compound & space group & case & theory & cleavage energy [J/m^2] \\
\hline
Pt3 S2 Se6 Sn1 & No. 6 & 2D sheet, 1L nanosheet & rVV10 & 0.43 \\
Hf4 Se9 Sn1 Te1 & No. 8 & 2D sheet, number of layers: 2 & rVV10 & 0.39 \\
I2 S2 Zr1 & No. 12 & 2D sheet, number of layers: 2 & r²SCAN+D3(BJ)-ATM & 0.17 \\
ZrNbSe4 & P2/m & sheet, 1 layer & rVV10 & 0.46 \\
HBiSe2O6 & Cc & sheet, 3 layers & PET-MAD-S 1.6+D3(BJ) (machine-learned potential) & 0.37 \\
S1 Se1 Sn1 & No. 10 & 2D sheet, number of layers: 2 & r²SCAN+D3(BJ) & 0.31 \\
H2 I1 La1 & No. 164 & 2D sheet, 1L nanosheet & r²SCAN+D3(BJ)+SOC & 0.24 \\
Bi3Sb3S4Te5 & P1 & sheet, 1 layer & r²SCAN+D3(BJ) & 0.31 \\
Cu2SnBr6 & R-3 & sheet, 2 layers & PET-OMAD-S+D3(BJ) (machine-learned potential) & 0.41 \\
Br1 Rh1 Te1 & No. 156 & 2D sheet, number of layers: 4 & LDA+SOC & 0.24 \\
Sb1 Se3 Si1 & No. 148 & 2D sheet, 1L nanosheet & r²SCAN+D3(BJ) & 0.29 \\
Y2GeCl2 & R-3m & sheet, 2 layers & vdW-DF2 & 0.20 \\
Bi5SbS3Te6 & Cm & sheet, 2 layers & PET-OMAD-S+D3(BJ) (machine-learned potential) & 0.64 \\
At1 F1 Pb1 & No. 129 & 2D sheet, number of layers: 2 & rev-vdW-DF2 & 0.25 \\
rhombohedral InSe & - & 2D sheet, 1L nanosheet & r²SCAN+D4 & 0.20 \\
Ga2 In4 Se3 Te3 & No. 8 & 2D sheet, number of layers: 2 & PET-OMat-S+D3(BJ) (machine-learned potential) & 0.33 \\
Ge2SSe & P21/c & sheet, 2 layers & rev-vdW-DF2 & 0.52 \\
indium gallium selenide (InGaSe3) & No. 12 & 2D sheet, 1L nanosheet & PET-OMat-S+D3(BJ) (machine-learned potential) & 0.37 \\
yttrium iodide (YI3) & No. 148 & 2D sheet, number of layers: 2 & MACE-MPA-0+D3(BJ) (machine-learned potential) & 0.20 \\
lithium chromium bromide (LiCrBr4) & No. 10 & 2D sheet, number of layers: 2 & r²SCAN+rVV10 & 0.24 \\
S3 Se1 Sn1 Zr1 & No. 31 & 2D sheet, number of layers: 3 & HSE06+D3 & 0.23 \\
hafnium zirconium sulfide (HfZr2S6) & No. 148 & 2D sheet, number of layers: 2 & rVV10 & 0.39 \\
RhSbS3 & P21/m & sheet, 1 layer & r²SCAN+D3(BJ) & 0.35 \\
Se2 Te1 & No. 166 & 2D sheet, 1L nanosheet & HSE06+D3 & 0.22 \\